Simulation summary

We ran r2SCAN on monoclinic B3 C2 Nb1 Zr5 [C2/m, monoclinic] and found that its ρ_calc is 6.196 g/cm^3, its average nearest-neighbor distance ⟨dNN⟩ is 2.323 Å, its lattice parameter a is 10.68 Å, its b lattice parameter is 4.754 Å, its c lattice constant is 6.755 Å and its conventional unit cell angle β is 108.9 degrees.
When the tetragonal Ag2 Sc1 Y3 (110) surface [P4/mmm, tetragonal] (thickness t = 10.0 Å) is calculated with HSE03, the work function φ is 3.1 eV.
We ran SevenNet-0 (machine-learned potential) on a neutral Fe vacancy (next to 6 Fe, 3 Nb and 3 Y) in YNb3Fe8 [P3m1] (36-atom cell, from the pure elements) and found that its E_form is 0.6 eV.
When a neutral hydrogen interstitial defect in rhombohedral Co1 La6 Pt1 Rh2 [R3, rhombohedral] (30-atom host supercell) is calculated with LDA, the DOS within ~0.4 eV of EF is 0.729 states/eV per atom.